Computed values

Crystal; System; Method; Remark; Result
Al(C2H5)3* dissociation to Al(C2H5)2* and C2H5* on the Al-terminated θ-CuAl2(001) surface at a precoverage of 4.1 C2H5 nm⁻²; surface cell area 1.46 nm²; rev-vdW-DF2; "the layer rearranges into a higher form than its reference, and a lower one may exist; getting through the layer probably has a higher barrier"; "Al-C distance in the transition state (breaking bond) 2.89 Å; magnitude of the transition state's imaginary frequency (rigid slab) 18 cm-1; net Bader charge on the adsorbate in the transition state -0.28 e; zero-point correction to the forward barrier 0.02 eV"
reaction Al(C2H5)(Cp)* → Al(Cp)* + C2H5* on Al/Ni-terminated NiAl(110); -; rev-vdW-DF2; -; "Al-C distance in the transition state (breaking bond) 2.66 Å; magnitude of the transition state's imaginary frequency (rigid slab) 94 cm-1; net Bader charge on the adsorbate in the transition state 0.09 e; zero-point correction to the forward barrier 0.02 eV"
decomposition of adsorbed Al(CH3CH(CH2)CH3)I to adsorbed AlI and CH3CH(CH2)CH3 on the aluminum-terminated (110) surface of γ-TiAl; -; rev-vdW-DF2; -; "Al-C distance in the transition state (breaking bond) 2.61 Å; magnitude of the transition state's imaginary frequency (rigid slab) 41 cm-1; net Bader charge on the adsorbate in the transition state -0.99 e; zero-point correction to the forward barrier -0.02 eV"
CH3CH(CH2)CH3 transfer from Al(CH3CH(CH2)CH3)3Cl* to RhCl2* forming Al(CH3CH(CH2)CH3)2Cl* and Rh(CH3CH(CH2)CH3)Cl2* on Al/Rh-terminated RhAl(110); -; rev-vdW-DF2; "a much lower path may exist; further bonds break past the saddle"; "Al-C distance in the transition state (breaking bond) 2.24 Å; C-Rh distance in the transition state (forming bond) 2.48 Å; magnitude of the transition state's imaginary frequency (rigid slab) 266 cm-1; net Bader charge on the adsorbate in the transition state -1.74 e; zero-point correction to the forward barrier 0.01 eV"